r2SCAN+rVV10 run on La6Ge3TeS2 (space group C2/m) finished: volume = 29.7 Å³/atom
r²SCAN run on La3Rh2Si4 (space group C2/m) finished: energy of formation = -0.96 eV/atom
r²SCAN run on TmP5 (space group P21/m) finished: mean electron mass = 0.48 m_e
r²SCAN run on tetragonal RhW (space group P4/mmm) finished: calculated band gap = 0.00 eV; vs measured: RhW (phase not stated): band gap 0 eV (a metal, no gap)
r²SCAN run on orthorhombic NpPt (space group Cmcm) finished: net moment = 0.00 μB/atom
r2SCAN+U shifted to the HSE06 gap run on tetragonal K4NiO4 (space group P42/nmc) finished: calculated onset above band gap = 0.27 eV, onset of direct absorption at 10 per μm = 2.21 eV, direct absorption at 589 nm = 0.18 per μm, efficiency of an ideal solar cell 0.5 μm thick by direct absorption = 13.4 %
r²SCAN run on orthorhombic Ga2MnSc (space group Cmcm) finished: net moment = 0.80 μB/atom
HSE run on monoclinic CaF8Li2Np (space group C2) finished: calculated least direct gap = 4.07 eV
r²SCAN run on trigonal CuGe2Ni3Sr2 (space group P3m1) finished: colour CIELAB (L*) = 73, colour CIELAB (a*) = 3, colour CIELAB (b*) = 3, colour CIELAB (C*) = 4
r²SCAN run on orthorhombic CaLaPdPt (space group Amm2) finished: mean Bader basin volume (Ca) = 13.9 Å³, mean Bader basin volume (La) = 22.9 Å³, mean Bader basin volume (Pd) = 28.0 Å³, mean Bader basin volume (Pt) = 31.8 Å³
r²SCAN run on hexagonal CoIr5 (space group P-62m) finished: energy of formation = 0.07 eV/atom
HSE run on orthorhombic NaAlI4 (sodium tetraiodoaluminate) (space group Pnma) finished: calculated band gap = 4.49 eV